formula  symmetry  case  functional  remark  result
tetragonal Ga₂Te₅ (digallium pentatelluride)  #87  Ni atom occupying a Ga lattice site (Ni_Ga), 1 in 8  DFT-PBEsol  -  total magnetization of the cell 0.995 μ_B; largest local magnetic moment (spin contribution) 0.443 μ_B
post-perovskite magnesium metasilicate  -  Cr atom occupying a Si lattice site (Cr_Si), 16.7% Cr  DFT-r2SCAN  -  total magnetization of the cell 2 μ_B; largest local magnetic moment (spin contribution) 1.829 μ_B
monoclinic Sb₄O₅Br₂  #14  neutral Br vacancy (V_Br), 44-atom cell  DFT-r2SCAN  -  total magnetization of the cell 1 μ_B; largest local magnetic moment (spin contribution) 0.146 μ_B
zinc blende magnesium selenide  -  Hf atom occupying a Mg lattice site (Hf_Mg), 1 in 27  DFT-PBEsol  doubtful: the moment doesn't fit the electron count, so bands are partly filled on this k-mesh  total magnetization of the cell 1.75 μ_B; largest local magnetic moment (spin contribution) 0.696 μ_B
B3 zinc oxide  -  Pd atom occupying a Zn lattice site (Pd_Zn), 1 in 16  mTASK  -  total magnetization of the cell 2 μ_B; largest local magnetic moment (spin contribution) 1.220 μ_B
LiNbO3-type MgTiO3  R3c  Mn substituting for Ti, 12.5% Mn  AM05+U  -  total magnetization of the cell 3 μ_B; largest local magnetic moment (spin contribution) 3.026 μ_B
rhombohedral BaNi₂As₂O₈  #148  P atom occupying an As lattice site (P_As), 1 in 8  DFT-PBEsol  -  total magnetization of the cell 16 μ_B; largest local magnetic moment (spin contribution) 1.569 μ_B
α-technetium trichloride  -  Fe atom occupying a Tc lattice site (Fe_Tc), 1 in 6  r2SCAN+rVV10  -  total magnetization of the cell 1 μ_B
monoclinic Mg₂Cd₃Se₅  #8  Bi atom occupying a Se lattice site (Bi_Se) (site 1 of 5), 1 in 15  r2SCAN+D3(BJ)  -  total magnetization of the cell 1 μ_B; largest local magnetic moment (spin contribution) 0.290 μ_B
tetragonal Mg₂Pt₉Ni  #123  neutral Pt on the Mg site (Pt_Mg), 48-atom cell  DFT-PBEsol  doubtful  total magnetization of the cell 0.185 μ_B
tetragonal Cs₂OsO₂Cl₄  #139  S atom occupying a Cl lattice site (S_Cl), 25% S  MS2  -  total magnetization of the cell 1 μ_B; largest local magnetic moment (spin contribution) 0.372 μ_B
tetragonal K₂MnI₅  #107  neutral I vacancy (V_I) (1-fold site), 32-atom cell  GAM  -  total magnetization of the cell 17 μ_B; largest local magnetic moment (spin contribution) 4.251 μ_B
tetragonal ZrMoO₄  #141  vanadium atom occupying a Zr lattice site, 1 in 4  DFT-HSE06  -  total magnetization of the cell 9 μ_B
orthorhombic barium orthosilicate  -  H atom occupying an O lattice site (H_O) (site 2 of 3), 1 in 16  OFR2  doubtful  total magnetization of the cell 0.500 μ_B; largest local magnetic moment (spin contribution) 0.019 μ_B
paraelectric barium aluminate  -  As atom occupying an O lattice site (As_O) (5-fold site), 1 in 24  DFT-r2SCAN  -  total magnetization of the cell 1 μ_B; largest local magnetic moment (spin contribution) 0.389 μ_B
orthorhombic SnSi₅C₆  #25  neutral C vacancy (V_C) (site 1 of 4), 72-atom cell  DFT (LDA)  doubtful  total magnetization of the cell 0.003 μ_B